Calculated properties

r²SCAN with spin–orbit coupling run on YScN2 [R-3m], holes (remark: The undoped crystal's own electrons and holes change the coefficient by 10 μV/K or more up to 10¹⁹ per cm³ at 600 K and up to 10¹⁹ at 900 K, and the second set's often at heavier doping and lower temperature too. Those values, of which some even have their sign reversed, hang on the gap, and on giving electrons and holes the same relaxation time. r2SCAN usually makes a gap too narrow. HSE06 gives these bands a gap of 0.94 eV) finished: 600 K Seebeck coefficient when doped to 1e+18 carriers per cubic centimeter = 52 μV K⁻¹, 600 K Seebeck coefficient when doped to 1e+19 carriers per cubic centimeter = 380 μV K⁻¹, 600 K Seebeck coefficient when doped to 1e+20 carriers per cubic centimeter = 217 μV K⁻¹, 600 K Seebeck coefficient when doped to 1e+21 carriers per cubic centimeter = 76 μV K⁻¹
HSE06 with spin–orbit coupling run on Mg₂V₂O₇ (magnesium vanadium oxide) [C2/c, #15], electrons in the conduction band finished: 600 K Seebeck coefficient when doped to 1e+18 carriers per cubic centimeter = -780 μV K⁻¹, 600 K Seebeck coefficient when doped to 1e+19 carriers per cubic centimeter = -582 μV K⁻¹, 600 K Seebeck coefficient when doped to 1e+20 carriers per cubic centimeter = -383 μV K⁻¹, 600 K Seebeck coefficient when doped to 1e+21 carriers per cubic centimeter = -184 μV K⁻¹
HSE06 with spin–orbit coupling run on Al₃BC [P6₃/mmc, #194], p-type carriers finished: 600 K Seebeck coefficient when doped to 1e+18 carriers per cubic centimeter = 622 μV K⁻¹, 600 K Seebeck coefficient when doped to 1e+19 carriers per cubic centimeter = 424 μV K⁻¹, 600 K Seebeck coefficient when doped to 1e+20 carriers per cubic centimeter = 233 μV K⁻¹, 600 K Seebeck coefficient when doped to 1e+21 carriers per cubic centimeter = 72 μV K⁻¹
r²SCAN with spin–orbit coupling run on Ca₂BN₂F [Pnma, #62], p-type carriers finished: 600 K Seebeck coefficient when doped to 1e+18 carriers per cubic centimeter = 619 μV K⁻¹, 600 K Seebeck coefficient when doped to 1e+19 carriers per cubic centimeter = 422 μV K⁻¹, 600 K Seebeck coefficient when doped to 1e+20 carriers per cubic centimeter = 229 μV K⁻¹, 600 K Seebeck coefficient when doped to 1e+21 carriers per cubic centimeter = 69 μV K⁻¹
r²SCAN with spin–orbit coupling run on Rb2CrO4 [Pnma], electrons (remark: The electrons are so heavy that they may hop rather than move in bands, which the calculation assumes) finished: 600 K Seebeck coefficient when doped to 1e+18 carriers per cubic centimeter = -811 μV K⁻¹, 600 K Seebeck coefficient when doped to 1e+19 carriers per cubic centimeter = -613 μV K⁻¹, 600 K Seebeck coefficient when doped to 1e+20 carriers per cubic centimeter = -414 μV K⁻¹, 600 K Seebeck coefficient when doped to 1e+21 carriers per cubic centimeter = -215 μV K⁻¹
r²SCAN with spin–orbit coupling run on C₁₂H₁₀Br₄Hg₂N₄ [P-1, #2], electrons in the conduction band finished: 600 K Seebeck coefficient when doped to 1e+18 carriers per cubic centimeter = -719 μV K⁻¹, 600 K Seebeck coefficient when doped to 1e+19 carriers per cubic centimeter = -521 μV K⁻¹, 600 K Seebeck coefficient when doped to 1e+20 carriers per cubic centimeter = -322 μV K⁻¹, 600 K Seebeck coefficient when doped to 1e+21 carriers per cubic centimeter = -115 μV K⁻¹
r²SCAN with spin–orbit coupling run on BaCaTe₂ (barium calcium telluride) [R-3m, #166], electrons in the conduction band finished: 600 K Seebeck coefficient when doped to 1e+18 carriers per cubic centimeter = -579 μV K⁻¹, 600 K Seebeck coefficient when doped to 1e+19 carriers per cubic centimeter = -382 μV K⁻¹, 600 K Seebeck coefficient when doped to 1e+20 carriers per cubic centimeter = -193 μV K⁻¹, 600 K Seebeck coefficient when doped to 1e+21 carriers per cubic centimeter = -60 μV K⁻¹
HSE06 with spin–orbit coupling run on Sr3Cu2Sc2O5S2 [I4/mmm], electrons finished: 600 K Seebeck coefficient when doped to 1e+18 carriers per cubic centimeter = -462 μV K⁻¹, 600 K Seebeck coefficient when doped to 1e+19 carriers per cubic centimeter = -269 μV K⁻¹, 600 K Seebeck coefficient when doped to 1e+20 carriers per cubic centimeter = -105 μV K⁻¹
HSE06 with spin–orbit coupling run on KAs₄O₆Br [P6/mmm, #191], electrons in the conduction band finished: 600 K Seebeck coefficient when doped to 1e+18 carriers per cubic centimeter = -702 μV K⁻¹, 600 K Seebeck coefficient when doped to 1e+19 carriers per cubic centimeter = -504 μV K⁻¹, 600 K Seebeck coefficient when doped to 1e+20 carriers per cubic centimeter = -310 μV K⁻¹, 600 K Seebeck coefficient when doped to 1e+21 carriers per cubic centimeter = -137 μV K⁻¹
r²SCAN with spin–orbit coupling run on C₆H₆CdN₄O₄ [P-1, #2], electrons in the conduction band (remark: The electrons are so heavy that they may hop rather than move in bands, which the calculation assumes) finished: 600 K Seebeck coefficient when doped to 1e+18 carriers per cubic centimeter = -730 μV K⁻¹, 600 K Seebeck coefficient when doped to 1e+19 carriers per cubic centimeter = -532 μV K⁻¹, 600 K Seebeck coefficient when doped to 1e+20 carriers per cubic centimeter = -333 μV K⁻¹, 600 K Seebeck coefficient when doped to 1e+21 carriers per cubic centimeter = -128 μV K⁻¹
HSE06 with spin–orbit coupling run on Ba₈Bi₄O₁₇ (barium bismuth oxide) [P1, #1], electrons in the conduction band finished: 600 K Seebeck coefficient when doped to 1e+18 carriers per cubic centimeter = -574 μV K⁻¹, 600 K Seebeck coefficient when doped to 1e+19 carriers per cubic centimeter = -376 μV K⁻¹, 600 K Seebeck coefficient when doped to 1e+20 carriers per cubic centimeter = -185 μV K⁻¹, 600 K Seebeck coefficient when doped to 1e+21 carriers per cubic centimeter = -25 μV K⁻¹
HSE06 with spin–orbit coupling run on V₂O₅ (vanadium oxide) [C2/m, #12], electrons in the conduction band finished: 600 K Seebeck coefficient when doped to 1e+18 carriers per cubic centimeter = -744 μV K⁻¹, 600 K Seebeck coefficient when doped to 1e+19 carriers per cubic centimeter = -546 μV K⁻¹, 600 K Seebeck coefficient when doped to 1e+20 carriers per cubic centimeter = -349 μV K⁻¹, 600 K Seebeck coefficient when doped to 1e+21 carriers per cubic centimeter = -162 μV K⁻¹